DFT results

Crystal & Space group & Case & Functional & Result \\
\hline
NbPt & Pm-3m & - & HSEsol & volume 16.4 Å^3/atom \\
monoclinic ordered Nb0.5Ta1.5C & C2/m & +3% biaxial strain in the (001) plane & revTPSS & density of states within about 0.4 eV of the Fermi energy 0.311 states/eV per atom \\